DFT results

formula & system & functional & remark & initial-state ΔEB(Si 2p) w.r.t. perfect crystal (avg. of 3 atoms at r = 2.1 Å from defect center, lower-valued of 2 site types at this r) [eV] & initial-state chemical shift of the silicon 2p binding energy, referenced to the perfect lattice, for the atom with the higher value of 2 distinct kinds lying 2.1 Å from the centre of the defect [eV] & average change in silicon 2p binding energy from its perfect-crystal value for 4 atoms 3.6 Å from the defect center (initial-state approximation) [eV] & average change in silicon 2p binding energy from its perfect-crystal value for 4 atoms 3.8 Å from the defect center (initial-state approximation) [eV] & average change in silicon 2p binding energy from its perfect-crystal value for 4 atoms 3.9 Å from the defect center (initial-state approximation) [eV] \\
\hline
Si & Si vacancy (VSi), net charge 0 e & r2SCAN & such values missed their lab check; the ground state's spin is unsure; the neighbour's shift is probably too high; one k-point can split like atoms by about 0.3 eV; the frozen core may make Si's shifts 10 to 20% too large & 0.35 & 0.53 & 0.23 & -0.06 & -0.11 \\